Calculated properties

Task: estimate the LAK on r2SCAN geometries result for an O atom (bonded to 1 In, 1 Ga and 2 Zn; 2.68 Å from the defect) at interstitial H (charge +1; as a hydroxyl; nearest metals Ga at 2.3 Å, Zn at 2.6 Å, In at 2.8 Å, In at 2.9 Å and In at 3.0 Å) in amorphous InGaZnO4 (remark: such values missed their lab check; a learned potential made the glass; includes a lasting rearrangement of the glass).
Answer: NQCC C_Q for ¹⁷O 3.12 MHz

Q: What does transition-state theory on rev-vdW-DF2//r2SCAN+rVV10 give for the reaction Ru(tmm)(CO)3 → C7H5O3Ru* + H* (by C-H scission; Ru(tmm)(CO)3 = tricarbonyl(trimethylenemethane)ruthenium) at a full inhibitor layer of acetic acid (bound by AcOH → C2H3O* + O* + ½ H2; 3.9 per nm²) on clean molybdenum (110) surface (lateral cell area 1.54 nm², under 10 Pa of gas) (remark: not checked against measurements; an unconfirmed saddle; the inhibitors move aside, over an unknown barrier; with estimated vibrations)?
A: The Arrhenius parameter E_a for the rate constant from the adsorbed state at 250 °C is 0.32 eV, the decadic logarithm of the rate coefficient in s⁻¹ for reaction out of the adsorbed state at 250 °C is 7.5, the log10 of the reverse rate constant in s⁻¹ at 250 °C is 10.4 and the base-10 logarithm of the reactive sticking coefficient, 250 °C is -7.4.

Task: estimate the transition-state theory on CCSD(T)//PBE0-D3(BJ) with Lindemann falloff result for the gas-phase reaction CH2CCHC(CH2)OH → CH2CCHCCH + H2O (remark: the same calculation in ωB97M-V missed its lab check on main-group rates).
Answer: log10 of the rate constant in s⁻¹ at 300 °C in 100 Pa of N2 -14.4

Task: estimate the ωB97M-V//r2SCAN+rVV10 result for the reaction O-H* + MoO2Br2 → O-MoO2Br* + HBr at a full inhibitor layer of acetylacetone (enol) (bound by Hacac + OH* → C5H7O2* + H2O; 3.6 per nm²), less one molecule per cell, on a-Al2O3 with an OH site density of 7.2 sites/nm² (lateral cell area: 1.11 nm²) (remark: not checked against measurements; an unconfirmed saddle; one patch of a glass that a learned potential made; the slab has a lower form).
Answer: E_TS − E(separated reactants) -0.73 eV, activation energy E_a referenced to the adsorbed state 0.52 eV and change in transition-state energy due to the inhibitor (inhibited − uninhibited, most favorable site on each) 0.20 eV

Task: estimate the B2GP-PLYP-D3(BJ)//ωB97X-D3(BJ) result for gaseous WF4(OH) (name: tetrafluoro(hydroxo)tungsten) (remark: not checked against measurements).
Answer: vertical ionisation energy (VIE) 9.10 eV, ionization energy (adiabatic) 8.44 eV and electron affinity at the fixed neutral geometry 1.25 eV

Q: What does HSE06 (partly with r2SCAN force constants) + T-matrix and Boltzmann transport give for the point defect As_{Si} in β-Si3N4 (q = +1, without phonon-carrier scattering, orientational average) (remark: the same calculation in r2SCAN missed its lab check on dopants that give free carriers; the defect's scattering is probably a little low; this method makes the pure crystal's conductivity far too high)?
A: The lattice heat conductivity for 1 × 10¹⁷ defects per cubic centimetre at 300 K is 204 W m⁻¹ K⁻¹, the 300 K lattice thermal conductivity at a defect density of 1E18 cm-3 is 202 W m⁻¹ K⁻¹, the κ_L at 300 K with 1 × 10¹⁹ defects/cm³ is 184 W m⁻¹ K⁻¹, the lattice thermal conductivity at 300 K for a defect concentration of 1 × 10²⁰ cm⁻³ is 116 W m⁻¹ K⁻¹ and the κ_L at 300 K with 1 × 10²¹ defects/cm³ is 47.0 W m⁻¹ K⁻¹.

Task: estimate the transition-state theory with Eckart tunneling on ωB97M-V//ωB97X-D3(BJ) result for the gas-phase oxidative addition CuCl + HCl → CuHCl2 (remark: this method missed its lab check on rates; needs a change of spin, so may be far slower; may be far slower at low pressure; a path in another spin may be far faster).
Answer: log10 of the fraction of collisions that react via the triplet pathway at 100 °C in the high-pressure limit -37.5, log10 of the fraction of collisions that react via the triplet pathway at 200 °C in the high-pressure limit -30.0, log10 of the fraction of collisions that react via the triplet pathway at 300 °C in the high-pressure limit -25.1 and log10 of the fraction of collisions that react via the triplet pathway at 400 °C in the high-pressure limit -21.6

Task: estimate the r2SCAN+rVV10 result for h-BN-like Zn0.67Mg0.33O with 2.08% Sn and 2.08% compensating vacancies on the cation sublattice, constrained to be planar (fully relaxed Zn30Mg16SnO48 supercell, one special quasi-random structure).
Answer: effective coordination number of zinc 4.5, average length of bonds to Zn 2.031 Å, effective coordination number of magnesium 4.7, average length of bonds to Mg 2.022 Å, effective coordination number of tin 5.0 and average length of bonds to Sn 2.003 Å

Q: What does rev-vdW-DF2//r2SCAN+rVV10 give for the reaction O-H* + AlMe2(OiPr) → O-AlMe(OiPr)* + CH4 (AlMe2(OiPr) = isopropoxodimethylaluminium) at a full inhibitor layer of bis(dimethylamino)dimethylsilane (bound by SiMe2(NMe2)2 + H* → SiC4H12N* + C2H7N; 2.1 per nm²), less one molecule per cell, on a-SiO2 with an OH site density of 4.1 sites/nm² (lateral cell area: 1.45 nm²) (remark: not checked against measurements; one patch of a glass that a learned potential made; the reference layer relaxed to a lower form; the slab has a lower form)?
A: The E_TS − E(separated reactants) is -0.21 eV, the activation energy E_a referenced to the adsorbed state is 1.20 eV, the change in transition-state energy due to the inhibitor (inhibited − uninhibited, most favorable site on each) is 0.81 eV, the reaction energy with the products still adsorbed, referenced to the separated reactants is -1.64 eV and the reaction energy to the fully separated products, referenced to the separated reactants is -1.58 eV.

Task: estimate the DFT (r2SCAN) result for layered hexagonal (held flat) Al0.67Sc0.33N with Mg on 18.8% of the cation sites and compensating vacancies on 6.25% of the N sites (stress-free, one quasi-random Al23Sc16Mg9N45 cell) (remark: not checked against measurements).
Answer: energy relative to the wurtzite phase -17.0 meV per formula unit

Task: estimate the HSE06+rVV10 on r2SCAN+rVV10 geometries result for K adatom on a free-standing 1T-PtS2 monolayer with a nearest-neighbour S divacancy across the layer, one vacancy in the top and one in the bottom face (remark: the same calculation in r2SCAN+rVV10 missed its lab check; the empty opening is metastable).
Answer: binding energy at the global-minimum site with respect to the free atom, positive if bound 3.45 eV, transition-state energy relative to the isolated atom, for passage through the sheet 0.13 eV, ΔE_min (ref. adatom on pristine sheet) -1.35 eV and saddle-point energy for permeation through the sheet, relative to an adatom on the pristine sheet 2.22 eV

Q: What does harmonic transition-state theory on r2SCAN+rVV10//rev-vdW-DF2 give for the reaction Al(CH3CH(CH2)CH3)(Cp)* → Al(Cp)* + CH3CH(CH2)CH3* on Al-terminated γ-TiAl(110) (remark: the same calculation in rev-vdW-DF2 missed its lab check on barriers; no saddle, as the path falls straight to the products; the slab's lower magnetic state isn't used)?
A: The 200 °C forward rate constant, log10(k/s⁻¹) is 12.0, the 300 °C forward rate constant, log10(k/s⁻¹) is 12.1, the 400 °C forward rate constant, log10(k/s⁻¹) is 12.2 and the 300 °C reverse rate constant per site at unit coverages, log10(k/s⁻¹) is 10.8.

Task: estimate the PBEsol on HSE06 geometries result for the mean line of the regular Hf atoms inside the amorphous HfO2 in a stack of Al-doped HfO2/SiO2/Si(001) (remark: one small model of the interface; the frozen core made Hf's shifts 21% too large in test molecules).
Answer: SD of the initial-state Hf 4f CLS over atomic sites 0.23 eV

Q: What does r2SCAN-D4//ωB97X-D3(BJ) give for the gas-phase dissociative ionization e⁻ + Cu(acac)(NH3) → Cu(NH3) + acac⁺ (rearranged) + 2 e⁻ (acac: acetylacetonato) (remark: not checked against measurements)?
A: The thermodynamic threshold energy at 0 K is 12.49 eV.

Task: estimate the r2SCAN+rVV10//rev-vdW-DF2 result for TaI* + * → Ta* + I* on Al-terminated Al3Ta(110), with * a surface site (remark: the same calculation in rev-vdW-DF2 missed its lab check).
Answer: E_a from the adsorbed reactant 0.98 eV

Q: What does RPBE//r2SCAN+rVV10 give for the reaction Si-H* + Hf(NEt2)4 → Si-Hf(NEt2)3* + HNEt2 (ligand exchange on a hydrogen-ended surface) on H-terminated Si(100)-(2×1) with one H per dimer atom (1.18 nm² slab cell) (remark: not checked against measurements; a lower path may exist; crowded by its periodic images)?
A: The E_a (relative to the adsorbed state) is 0.94 eV, the saddle-point energy relative to the separated reactants is 1.54 eV and the E_b,rev referenced to the adsorbed products is -0.26 eV.

Task: estimate the PBE0-D3(BJ)//ωB97X-D3(BJ) result for gaseous RuClBr2 (name: dibromochlororuthenium).
Answer: ΔE(quartet → sextet) excluding zero-point energy 0.26 eV and electronic spin-state splitting E_doublet − E_quartet 0.51 eV

Task: estimate the PBEsol on r2SCAN+rVV10 geometries result for perovskite-phase SrHfO3 ((001) epitaxial film at a biaxial misfit strain of -2%, P21/m phase, pseudocubic axes chosen so that a ≤ b) (remark: not checked against measurements).
Answer: mean Born effective charge Z*_aa of O -2.74 e, average Z*_bb(O) -2.74 e and average Born effective charge of O along the c axis -2.74 e

Task: estimate the optB88-vdW on rev-vdW-DF2 geometries result for an ordered monolayer of the carboxylic acid C13H26O2 (R-COOH → RCOO* + H*, R = dodecyl, H* on a surface anion) on pristine (-111) facet of monoclinic-phase ZrO2 (coverage 4.51 molecules nm⁻², 2 per surface cell) (remark: not checked against measurements).
Answer: reaction energy per molecule relative to the uncoated surface and gas-phase molecules (negative = favorable) -3.37 eV

Q: What does r2SCAN-D4//ωB97X-D3(BJ) give for the gas-phase ion-pair formation e⁻ + TaF5(NMe3) → TaF4(NMe3)⁺ + F⁻ + e⁻ (remark: not checked against measurements)?
A: The thermodynamic threshold energy at 0 K is 9.06 eV.

Task: estimate the ωB97M-V/SMD//B3LYP-D4 result for the third transition state in the aqueous cleavage of the Si-Si bond of SiH2(OH)-SiH2OH (a cluster model of silicon) by water (3 further explicit waters, in pure water, associative path; at this point: 3 H transfers).
Answer: net atomic charge of the silicon centre from intrinsic atomic orbitals 1.36 e and leaving-silicon IAO charge 0.37 e

Task: estimate the DFT (LDA) result for P21/c-phase Hf0.5Zr0.5O2 with 6.25% of cation sites Al, 3.12% of cation sites Si and 1.56% of O sites vacant to compensate charge (fully relaxed Zr15Hf14Al2SiO63 supercell, one special quasi-random structure).
Answer: direction-averaged clamped-strain static permittivity 18.0, lowest principal low-frequency permittivity at constant strain, electronic plus ionic 15.3, second-largest principal static permittivity at constant strain 18.2 and largest principal static dielectric constant at fixed strain 20.4

Task: estimate the r2SCAN+rVV10//rev-vdW-DF2 result for the reaction CHC(O)NC* → CNCO* + CH* on Ru(10-15) (remark: the same calculation in rev-vdW-DF2 missed its lab check).
Answer: E_a from the adsorbed reactant 0.72 eV

Task: estimate the CCSD(T)//ωB97X-D3(BJ) result for electron-impact ion-pair formation from gas-phase SnH2Br2 giving SnHBr2⁺ and H⁻ (remark: not checked against measurements).
Answer: thermodynamic threshold energy at 0 K 10.24 eV